Crystal, Space group, Functional, Result, experiment
Ta4C3SCl, #156, r2SCAN, density 10.97 g/cm³; cohesive energy 7.41 eV/atom; states at Fermi level 0.345 per eV per atom, -
Na3W2O7, Cmc21, r2SCAN+rVV10, density 6.37 g/cm³; energy above competing phases 37 meV/atom; cohesive energy 5.65 eV/atom; states at Fermi level 0.23 per eV per atom, -
BaGeO3 (barium germanate), #19, r2SCAN, density 5.02 g/cm³; energy above competing phases 15 meV/atom; cohesive energy 5.37 eV/atom, BaGeO3 (hexagonal): density = 4.73 g/cm³
SnSi, #216, r2SCAN+rVV10, density 4.52 g/cm³; energy above competing phases 148 meV/atom; cohesive energy 3.97 eV/atom, -
ReO3-type iron trifluoride, #221, r2SCAN+U, density 3.27 g/cm³; energy above competing phases 9 meV/atom, FeF3 (R-3c): density = 3.5 g/cm³
Be4SiO6, #21, r2SCAN, density 3.09 g/cm³; energy above competing phases 89 meV/atom; cohesive energy 6.27 eV/atom, -
BN, F-43m, r2SCAN, density 3.50 g/cm³; energy above competing phases 73 meV/atom; cohesive energy 6.77 eV/atom, "density = 3.48 g/cm³ (cubic, theoretical full density), cohesive energy = 6.8 eV per atom (zincblende)"
W5Re3, #115, r2SCAN, density 19.67 g/cm³; cohesive energy 7.77 eV/atom; states at Fermi level 0.847 per eV per atom, -
AgPbZrVO6, #160, r2SCAN, density 7.19 g/cm³; energy above competing phases 153 meV/atom; cohesive energy 5.52 eV/atom, -
Sr2Y6SbSe7, Fm-3m, PBEsol, density 5.73 g/cm³; energy above competing phases 42 meV/atom; states at Fermi level 0.30 per eV per atom, -
Cu2V2O7 (copper(II) pyrovanadate), #14, r2SCAN+U, density 4.21 g/cm³; energy above competing phases 18 meV/atom, "Cu2V2O7 (β (ziesite), C2/c): density = 3.86 g/cm³ (measured specific gravity, synthetic)"
Ba2BiF2, #139, r2SCAN+rVV10, density 6.27 g/cm³; energy above competing phases 7 meV/atom; cohesive energy 4.72 eV/atom; states at Fermi level 0.18 per eV per atom, -